{"compound": "hydroxyl-terminated wurtzite ZnO(0001) with bridging OH at a surface density of 5.6 nm⁻²", "system": "surface Zn atom (bonded to 5 O; 1.1 Å below the adsorbate-free surface's top heavy atom; one of 2 alike) beside intact adsorbed aniline, θ = 0.92 nm⁻²", "method": "r2SCAN ΔSCF on r2SCAN+rVV10 geometries", "remark": "the slab has an unscreened polarization field; the slab's own field lowers the top's lines by roughly 0.2 eV against the substrate's; its calibration, in a metal, may not carry over; a bond of the surface opens", "Zn 2p3/2 binding energy (referenced to the vacuum level of the adsorbate-free surface, calibrated to one measured line) [eV]": 1024.04}
{"compound": "clean a-InGaZnO4 slab", "system": "surface Zn atom (bonded to 3 O, and to O of the adsorbate; 1.6 Å below the adsorbate-free surface's top heavy atom) beside intact adsorbed H2O, θ = 0.86 nm⁻²", "method": "r2SCAN ΔSCF on r2SCAN+rVV10 geometries", "remark": "its lab check passed, but had no case like this; one small patch, and a learned potential made the glass; its calibration, in a metal, may not carry over; at best metastable, as a reacted form is lower", "Zn 2p3/2 binding energy (referenced to the vacuum level of the adsorbate-free surface, calibrated to one measured line) [eV]": 1027.59}